Simulation summary

According to r2SCAN+rVV10, one Ne atom in glassy GeS2 (most stable location in one simulation box, center-to-nearest-atom distance in undisturbed glass: 3.36 Å, shortest contact: Ne···Ge 3.40 Å) (remark: not checked against measurements; a learned potential made the glass) has a gas insertion energy E_ins (w.r.t. the free gas, negative for binding) of -0.13 eV and a ZPE correction to the solution energy of 0.01 eV.
At the r2SCAN+rVV10 level, vacancy-compensated Gd-doped Pca2₁ HfO2, Gd on 6.25% of cation sites and vacancies on 1.56% of O sites ((111) film, -2% biaxial strain, one Hf30Gd2O63 SQS, lowest-barrier unconstrained switching path found, 32 f.u.) (remark: 4f levels left out) shows a volume per cation site (TS) of 33.00 Å^3 and a calculated band gap Eg (at the transition state) of 3.75 eV.
At the rev-vdW-DF2 level, the reaction Al(CH3CH(CH2)CH3)2(dmap)* → Al(CH3CH(CH2)CH3)2* + dmap* on Al-terminated Ni2Al3(10-11) (dmap: 1-dimethylamino-2-propoxide) (remark: this method missed its lab check) shows an activation energy from the adsorbed reactant of 0.64 eV and an ETS relative to the gas-phase reactant of -1.36 eV.
According to r2SCAN on HSE06 geometries, Hf on Ga's site next to Li on Ga's site in β-Ga2O3 (C2/m) (charge 0, spin 1/2, on the Ga site with 6 O at a mean 2.00 Å and the Ga site with 6 O at a mean 2.00 Å, about C1 symmetry, nucleus: Hf with 6 O at 1.93 to 2.23 Å, part of the defect, 4.73 Å from the atom with the most spin) has a N↑ − N↓ in the atom's Voronoi cell of 0.000 electrons.
At the GGA-PBEsol level, the band of the Si-O stretch of OH bonded to Si (mixed with the motion of the slab's own bonds; bend of OH bonded to Si; the higher in wavenumber of 2 such; one mode per cell) at the reacting site after the step O-H* + O-Si(nPr)Cl2* → (O)2Si(nPr)Cl* + HCl (earlier: Si(nPr)Cl3 binds at O-H and loses Cl as HCl) on amorphous SiO2 with 4.1 OH/nm² (1.5 nm² supercell) (remark: not checked against measurements; one small patch, and a learned potential made the glass; the product may have lower forms) shows an infrared band strength per cell for out-of-plane polarisation of 140 km/mol.
At the HSE06 level, the tin–vacancy complex (Sn_Ga–V_Ga) in GaAs (gallium arsenide) (charge 0, spin 1, about Cs symmetry, nucleus: As with 4 Ga at 2.45 to 2.48 Å, 6.84 Å from the atom with the most spin, mean of 2 alike) (remark: probably depends on the cell's size) shows a quadrupole coupling constant e²qQ/h of ⁷⁵As of 15.2 MHz, a quadrupole asymmetry parameter of 0.57, a N↑ − N↓ in the atom's Voronoi cell of 0.043 electrons, a s-orbital spin population in the atom's PAW sphere of 0.001 electrons and a p-projected spin magnetization within the atom's PAW sphere of 0.026 electrons.
At the RPBE//r2SCAN+rVV10 level, the removal of one surface atom as H2O(g) on initially clean α-Al2O3(1-102) surface after adsorption of 6.6 HBr molecules per nm² (surface unit cell of 1.22 nm²) (remark: not checked against measurements; a rebuilt layer, which a real surface needn't reach; an upper bound) shows a minimum removal energy over the sites sampled, any ligands coming from the surface of 1.65 eV.
According to r2SCAN+rVV10, the reaction O-H* + InMe3 → O-InMe2* + CH4 (first ligand exchange) on amorphous HfO2 with a surface OH density of 6.7 nm⁻² (1.19 nm² surface cell) (remark: one patch of a glass that a learned potential made) has an energy of the slab's highest occupied state with respect to vacuum prior to reaction of -5.68 eV, a vacuum-referenced LUMO level of the slab prior to the reaction of -1.43 eV and an out-of-plane dipole moment change per cell from the starting surface to the transition state (outward positive) of -0.01 e Å.
According to G0W0@r2SCAN + r2SCAN relaxation energies, ruthenium replacing aluminum in ordered In0.25Al0.75As (P-43m, No. 215) (ordered phase of the alloy) (remark: less sure for a partly filled d or f shell; not converged with the cell's size; not checked against measurements) has a charge-state transition level (+/0) referenced to the VBM of 0.94 eV.
According to HSE06, the silicon–vacancy complex (Si_B–V_N) in c-boron nitride (charge 0, spin 1, about C3v symmetry, nucleus: N with 4 B at 1.56 to 1.58 Å, 3.39 Å from the atom with the most spin, mean of 3 alike) (remark: the sign means little, as η is near 1) has a ¹⁴N NQCC of 0.29 MHz and a quadrupole asymmetry parameter of 0.95.
At the transition-state theory on r2SCAN+rVV10 level, one triplet O2 molecule in amorphous SiOₓ with x = 1.75 (modelled as Si40O70) (at one cell's bottleneck, in a ring of 7 Si and 7 O atoms, centred 1.99 Å from the nearest atom of the undisturbed glass, closest contact O to O 2.49 Å) (remark: not checked against measurements; the glass is a bond-switching model; the search can miss sites where the gas takes an electron or reacts; may hold only below about 10^5 Pa; uncertain by an order of magnitude or more; a real film may be far more permeable) shows a log10 permeability coefficient (mol m⁻¹ s⁻¹ Pa⁻¹) for that cell at 25 °C, dilute gas of -27.8.
According to PBEsol on r2SCAN+rVV10 geometries, a ferroelectric Pca2_1 Hf0.5Zr0.5O2(001) film sandwiched between Au(110) electrodes under short-circuit conditions (film thickness 8 cation planes, chemically ordered alloy, face-centered cubic gold strained in-plane to match the film, atomically sharp interfaces, single-domain state, P measured from cubic fluorite) (remark: the same calculation in r2SCAN+rVV10 missed its lab check; the electrode is strained by up to 6.0%; an electrode reconstructed; includes any change in the interface's bonding) has a Φn(P away from electrode) − Φn(P toward electrode) of -0.07 eV.